Computed values

r²SCAN gives UFe3B2 [P6/mmm] a V$_{zz}$(Fe) of 3.66 ×10²¹ V/m², an EFG asymmetry parameter η at the Fe site of 0.71, a V$_{zz}$(B) of -0.39 ×10²¹ V/m², an EFG asymmetry parameter η at the B site of 0.00, a magnitude of the B quadrupole coupling constant of 0.378 MHz and a highest NQR transition frequency for B of 0.189 MHz.
r²SCAN shifted to the HSE06 gap predicts that La2AgCuO2S2 [P-4m2] has an ordinary refractive index at 589 nm of 2.62 and a n$_{c}$(589 nm) of 2.56.
r²SCAN+rVV10 predicts that In$_{2}$BiAs [I$\bar{4}$2d, tetragonal] has an interband ε$_{2}$ at 0.5 eV of 4.4, an interband ε$_{2}$ at 0.75 eV of 4.5, an interband ε$_{2}$ at 1 eV of 5.2, an interband ε$_{2}$ at 1.25 eV of 7.6, an interband ε$_{2}$ at 1.5 eV of 17 and an interband ε$_{2}$ at 2 eV of 14.
r²SCAN+rVV10 gives Ba$_{3}$P$_{2}$Se$_{8}$ [P$\bar{3}$m1, trigonal] an n-type DOS effective mass of 0.37 mₑ, an effective density of states in the conduction band at 300 K of 5.6e+18 cm⁻³, a spacing of the two lowest CBs of 0.62 eV, a valence-band hole effective mass of 0.60 mₑ, a hole DOS mass m$_{dh}$ of 1.3 mₑ and a N$_{v}$ at 300 K of 3.7e+19 cm⁻³.
r²SCAN predicts that BiPdS [P213] has a V$_{zz}$(Bi) of 67.1 ×10²¹ V/m², an EFG asymmetry parameter η at the Bi site of 0.00, a magnitude of the Bi quadrupole coupling constant of 685 MHz, a highest NQR transition frequency for Bi of 114 MHz, a V$_{zz}$(S) of 2.52 ×10²¹ V/m² and an EFG asymmetry parameter η at the S site of 0.00.
r²SCAN predicts that Ti$_{2}$V$_{4}$Ga$_{3}$C$_{3}$ [C2/c, monoclinic] has a N(E$_{F}$) of 0.43 per eV per atom.
r²SCAN gives the 193Ir Mössbauer spectrum of HfZrIrCu [F-43m] a δ$_{IS}$ (Ir, rel. to Ir metal) of 2.07 mm/s and a quadrupole splitting ΔE$_{Q}$ of Ir of 0.00 mm/s.
r²SCAN gives Y$_{6}$C$_{2}$TeS$_{3}$ [C2/m, monoclinic] a N_4d(E$_{F}$) of Y in states/(eV·Y atom) of 0.51, a N_2p(E$_{F}$) of C in states/(eV·C atom) of 0.061, a N_5s(E$_{F}$) of Te in states/(eV·Te atom) of 0.004, a N_5p(E$_{F}$) of Te in states/(eV·Te atom) of 0.085 and a N_3p(E$_{F}$) of S in states/(eV·S atom) of 0.045.
r²SCAN gives Sc4SiAsSe2 [P2/m] an optical absorption per unit volume of a small spherical particle in water between 400 and 700 nm of 16 μm²/μm³ and an optical absorption per unit volume of a small spherical particle in water between 700 and 1350 nm of 6.4 μm²/μm³.
r²SCAN predicts that Pb2Y2O7 [Fd-3m] has a number of 2p electrons per oxygen atom in filled states of 4.9 and an oxygen 2p band centre (filled states only, valence band top at zero) of -2.11 eV.
r²SCAN+rVV10 predicts that KAgAuBr$_{6}$ [P1, triclinic] has an Ag magnetic moment of 0.29 μ_B.
r²SCAN+SOC gives SrZrN$_{2}$ [I$\bar{4}$2d, tetragonal] a spin splitting of the valence band of 31 meV and a spin-splitting energy ΔE (CB) of 0.00 meV.
r²SCAN gives Pd$_{5}$Au [Cmmm, orthorhombic] a magnetisation μ$_{0M}$ of 0.16 T and a spin polarisation at the Fermi level of -42 %.
r²SCAN+rVV10 gives RbInAl$_{2}$Cl$_{8}$ [R$\bar{3}$, rhombohedral] an average QTAIM atomic volume of Rb of 28.8 Å^3, an average QTAIM atomic volume of In of 32.3 Å^3, an average QTAIM atomic volume of Al of 4.5 Å^3 and an average QTAIM atomic volume of Cl of 34.4 Å^3.
r²SCAN predicts that Cs$_{2}$AuF$_{4}$ [P4/mmm, tetragonal] has an average Bader charge of Cs of 0.92 e, an average Bader charge of Au of 1.02 e and an average Bader charge of F of -0.72 e.
r²SCAN gives Ag3O [P-31m] an optical absorption per unit volume of a small spherical particle in water between 400 and 700 nm of 15 μm²/μm³ and an optical absorption per unit volume of a small spherical particle in water between 700 and 1350 nm of 4.5 μm²/μm³.
r²SCAN predicts that Ag5CuF8 [I-4] has a C$_{16}$ of -4.6 GPa.
HSE06 gives Na$_{3}$Nd$_{2}$TmTe$_{6}$ [C2/m, monoclinic] (remark: 4f levels left out) a theoretical minimum direct band gap of 2.33 eV, a theoretical energy gap including spin-orbit interaction of 1.44 eV and a theoretical smallest direct gap including spin–orbit coupling (SOC) of 2.22 eV.
r²SCAN gives VMo$_{2}$CoP$_{4}$ [P$\bar{3}$m1, trigonal] a Co–P nearest-neighbor distance of 2.24 Å, a V–P nearest-neighbor distance of 2.42 Å and a Mo–P nearest-neighbor distance of 2.45 Å.
r²SCAN gives KYb(NH$_{2}$)$_{4}$ [C2/c, monoclinic] an average Bader charge of K of 0.84 e, an average Bader charge of Yb of 2.10 e, an average Bader charge of N of -1.37 e and an average Bader charge of H of 0.32 e.
r²SCAN+U predicts that TlUGeO$_{5}$ [C2/c, monoclinic] has an E$_{hull}$ of 24 meV/atom and a density ρ of 7.49 g/cm3.
r²SCAN predicts that AgTi3Se6 [R-3] has a bulk elastic modulus of 45 GPa.
r²SCAN predicts that Ba$_{2}$Rh$_{5}$Si$_{4}$ [Fmmm, orthorhombic] has a N(E$_{F}$) of 0.55 per eV per atom.
r²SCAN+U gives Li$_{2}$NiGaO$_{4}$ [P2/m, monoclinic] a spacing between the uppermost valence band and the next one of like spin of 0.62 eV and an energy offset to the valence-band maximum of the other spin channel of 0.61 eV.